When the N primary knock-on atom (PKA) in AlN (P6_3mc) (wurtzite phase, primary knock-on atom with 4 Al nearest neighbors, 192-atom simulation cell, T = 0 K, initial velocity along [-0.37 1 -0.63 0.32], 20° from the vector to a nearest neighbor, aimed 0.7 Å wide of the Al atom 1.8 Å ahead) is calculated with r²SCAN molecular dynamics (remark: not checked against measurements), the threshold displacement energy for any permanent damage is 37.4 eV and the displacement threshold energy Ed for creating a Frenkel pair of any atom is 37.4 eV. We ran r²SCAN molecular dynamics on the O primary knock-on atom (PKA) in SiO2 (α-quartz prototype, PKA CN = 2 (Si), N = 180 atoms, T = 0 K, v0 along [-0.78 1 -0.22 -0.16], 89° to a PKA→neighbor bond, impact parameter b = 0.8 Å for O 3.5 Å downrange) (remark: this method missed its lab check in oxides) and found that its threshold displacement energy for any permanent damage is 12.5 eV and its displacement threshold energy Ed for creating a Frenkel pair of any atom is 12.5 eV. When the Si primary knock-on atom (PKA) in Si (Fd-3m) (4 Si nearest neighbours, 144-atom supercell at 0 K, initial velocity ~3° from [-2-1-1] and 59° from the vector to one of those neighbours, aimed to miss the Si atom 4.4 Å ahead by 0.8 Å) is calculated with r²SCAN molecular dynamics (remark: not checked against measurements; may be too low, as the damage wasn't relaxed), the threshold displacement energy for any permanent damage is 11.4 eV and the displacement threshold energy Ed for creating a Frenkel pair of any atom is 11.4 eV. When the O primary knock-on atom (PKA) in HfO2 (monoclinic baddeleyite structure, axes a < b < c, β = 99°, bonded to 3 Hf, 192-atom cell at 0 K, kicked along [-1 -0.35 0.36], 68° from pointing at a bonded neighbour, on a line that passes 0.8 Å from the Hf atom 3.5 Å ahead) is calculated with r²SCAN molecular dynamics (remark: this method missed its lab check in oxides), the threshold displacement energy for any permanent damage is 34.2 eV and the displacement threshold energy Ed for creating a Frenkel pair of any atom is 34.2 eV. We ran PBEsol molecular dynamics on the O primary knock-on atom (PKA) in MgO (Fm-3m) (6 Mg nearest neighbours, 184-atom supercell at 0 K, initial velocity ~3° from [100] and 3° from the vector to one of those neighbours, aimed to miss the Mg atom 2.1 Å ahead by 0.1 Å) (remark: the same calculation in r2SCAN missed its lab check in oxides) and found that its threshold displacement energy for any permanent damage is 93.0 eV. We ran r²SCAN molecular dynamics on the As primary knock-on atom (PKA) in GaAs (F-43m) ([0.32 -0.48 1] recoil in a 144-atom cell at 0 K, 4-fold Ga coordination, launched 26° from the vector to a bonded neighbour, initial line of flight passing 1.1 Å from the Ga atom 2.2 Å ahead) (remark: not checked against measurements) and found that its threshold displacement energy for any permanent damage is 16.4 eV and its displacement threshold energy Ed for creating a Frenkel pair of any atom is 16.4 eV. When the Si primary knock-on atom (PKA) in ordered Si0.5Ge0.5 (F-43m) (primary knock-on atom with 4 bonds to Ge, initial velocity along [0.34 0.92 -1], 49° from head-on with a bonded neighbor, aimed 1.0 Å wide of the Si atom 3.8 Å ahead, 144-atom system at 0 K) is calculated with PBEsol molecular dynamics (remark: not checked against measurements), the threshold displacement energy for any permanent damage is 15.0 eV.